Task: estimate the r2SCAN+rVV10 result for a single In adatom on free-standing pristine monolayer 1H-MoS$_2$ under 4% biaxial tensile strain (at its adsorption site).
Answer: Bader charge on the In atom 0.74 e and shortest In–S distance d$_{min}$ 2.89 Å

Q: What does DFT-r2SCAN give for Sc on In's site in zinc-blende InP (space group F-43m) (charge 0, atom: In with 4 P at 2.56 Å, 4.2 Å from the defect)?
A: The ground-state Bader charge of In is 0.82 e and the shift in the QTAIM atomic charge of In from its value in the defect-free crystal is 0.00 e.

Task: estimate the DFT-r2SCAN result for indium diffusion by exchange with a vacancy in cobalt disilicide (space group Fm$\bar{3}$m, cubic) (substitutional on the Si site, paired with V_Si).
Answer: Q$_B$(In, TS) from Bader charge analysis 0.45 e, magnetic moment of In at the transition state 0 μB, saddle-point relaxation volume 4.6 Å3, shortest In-Co interatomic distance at the saddle point 2.42 Å and shortest In-Si interatomic distance at the saddle point 2.48 Å

Task: estimate the DFT-r2SCAN result for an indium-for-nitrogen substitution (InN) in ditantalum nitride (space group P$\bar{3}$1m, trigonal) (most favorable crystallographically distinct site).
Answer: Bader charge on In -1.06 e, local magnetic moment on In 0 μB, defect relaxation volume 24.7 Å3, closest In-Ta contact 2.53 Å and closest In-N contact 3.16 Å

Q: What does DFT-r2SCAN give for an added In atom in dinickel silicide (space group Pnma, orthorhombic) (on a Si site, having kicked out the Si atom)?
A: The Bader charge on In is 0.57 e, the local magnetic moment on In is 0 μB, the defect relaxation volume is 27.3 Å3, the closest In-Ni contact is 2.44 Å and the closest In-Si contact is 2.74 Å.

Q: What does DFT-r2SCAN give for an In atom occupying an Ti site in amorphous Ti$_{35}$Al$_{15}$N$_{50}$ (averaged over the different sites) (remark: a learned potential made the glass)?
A: The Bader charge on the In atom is 1.06 e, the In Bader volume is 16.1 Å3, the magnetic moment of In is 0 μB and the nearest-neighbour distance from In is 2.14 Å.

Task: estimate the DFT-r2SCAN result for the indium–vacancy complex (InGa–VGa) in wurtzite gallium nitride (space group P6$_3$mc, hexagonal) (charge -3, atom: In with 4 N at 2.03 to 2.16 Å, part of the defect).
Answer: ground-state Bader charge of In 1.53 e

Task: estimate the DFT-r2SCAN result for indium interstitial in amorphous TiO$_2$ (+3 charge state, average over supercells) (remark: a learned potential made the glass).
Answer: Bader charge of In at the highest-energy point of the migration path 2.00 e, saddle-point net spin moment for migration 0.0 μB, nearest-neighbor distance of In at the transition state of migration 2.03 Å and E$_{strain}$(TS) of the amorphous host, migration 5.02 eV

Task: estimate the r2SCAN on r2SCAN+rVV10 geometries result for an In atom (in C2H6In; bonded to 2 C, and to 2 O of the surface) of the adsorbed product of the step InMe3 → InMe2* + Me* on wurtzite (B4) ZnO with a bare (10$\bar{1}$0) surface (surface concentration Γ = 0.75 nm⁻²) (remark: the product may have lower forms).
Answer: Bader charge on In in the ground state 1.41 e, In Bader charge (core-hole state, incl. hole charge) 1.79 e and extra electrons in the adsorbate's Bader volumes with the core hole relative to the ground state (overestimate of charge transfer) 0.25

Q: What does r2SCAN on r2SCAN+rVV10 geometries give for an In atom (in C2H6In; bonded to 2 C, and to 2 O of the surface) of reacted InMe3 (split into C2H6In (on O) and CH3 (on Al)) on bare amorphous Al2O3 (coverage 0.90 per nm²) (remark: one small patch, and a learned potential made the glass; other products may be lower)?
A: The Bader charge on In in the ground state is 1.38 e, the In Bader charge (core-hole state, incl. hole charge) is 1.79 e and the extra electrons in the adsorbate's Bader volumes with the core hole relative to the ground state (overestimate of charge transfer) is 0.19.

Q: What does DFT-r2SCAN give for the sulfur–vacancy complex (SAs–VAs) in CuAu-I ordered InGaAs$_2$ (space group P$\bar{4}$m2, tetragonal) (q = 0, mostly random alloy modeled by alternating In/Ga (001) layers)?
A: The Bader atomic charge at a single In site (distance to defect centre: 1.1 Å) is 0.41 e, the average net Bader charge of 2 arsenic atoms at a distance of 2.9 Å from the defect centre is -0.67 e, the Bader atomic charge at a single In site (distance to defect centre: 2.9 Å) is 0.49 e, the net Bader charge on a single Ga atom 3.8 Å from the defect centre, 3rd highest in value among 3 inequivalent sites there is 0.42 e, the Ga Bader charge Q$_B$ (single atom, 3.8 Å from defect centre, 2nd highest value among 3 types there) is 0.58 e and the Bader atomic charge of a single gallium atom located 3.8 Å from the centre of the defect, ranked highest by value of 3 types at that distance is 0.78 e.

Q: What does DFT-r2SCAN give for indium interstitial in amorphous ZrB$_2$ (relaxed from the largest voids, site-averaged) (remark: a learned potential made the glass)?
A: The In Bader charge in the transition state for the lowest-barrier migration hop is 0.03 e, the atoms-in-molecules (AIM) volume of In at the saddle of the easiest diffusion jump is 19.2 Å3, the μ(In) at the saddle point, lowest-barrier hop is 0 μB and the minimum In–neighbour separation at the saddle point of the most facile hop is 2.20 Å.

Q: What does DFT-r2SCAN give for an indium-for-oxygen substitution (InO) in iridium oxide (space group P4$_2$/mnm, tetragonal)?
A: The Bader charge on In is 1.37 e, the local magnetic moment on In is 0 μB, the defect relaxation volume is 14.2 Å3, the closest In-O contact is 2.08 Å and the closest In-Ir contact is 2.42 Å.

Task: estimate the DFT-r2SCAN result for an indium-for-boron substitution (InB) in zirconium diboride (space group P6/mmm, hexagonal).
Answer: Bader charge on In -0.54 e, local magnetic moment on In 0 μB, defect relaxation volume 18.9 Å3, closest In-B contact 2.11 Å and closest In-Zr contact 2.68 Å

Task: estimate the r2SCAN on r2SCAN+rVV10 geometries result for an In atom (in C6H18ClInSbSi2; bonded to Cl and Sb, and to 2 O of the surface) of the adsorbed product of the step O-InCl2* + Sb(SiMe3)3 → O-InCl(Sb(SiMe3)2)* + SiMe3Cl (earlier: InCl3 monomer binds at O-H and loses Cl as HCl) on α-cristobalite SiO2(101) with 4.9 single silanols per nm² (coverage 0.61 per nm²) (remark: the product may have lower forms).
Answer: Bader charge on In in the ground state 1.30 e